Pt3Se8V in P2/m by HSE → highest spin moment of any atom 1.902 Bohr magnetons
Ga6In18SbSe23 in P31m by rVV10 (remark: doubtful) → highest spin moment of any atom 0.021 Bohr magnetons
K2O4Rb2Rh in C2/m by GGA-PBEsol → highest spin moment of any atom 1.367 Bohr magnetons
CeC3O6H3 in R3m by HISS → highest spin moment of any atom 0.953 Bohr magnetons
NdAl3B4O12 in R32 by TASK → highest spin moment of any atom 2.871 Bohr magnetons
F6GaNb in P312, neutral interstitial Ga, 24-site supercell by GGA-PBEsol (remark: doubtful: differences from other cells or methods may come from unequal k-meshes, smearings or other settings) → highest spin moment of any atom 0.203 Bohr magnetons
Hf3VO8 in C2/m by r²SCAN → highest spin moment of any atom 0.883 Bohr magnetons
IrIn2BiO8 in Cmmm by HSE (remark: not the ground state) → highest spin moment of any atom 1.012 Bohr magnetons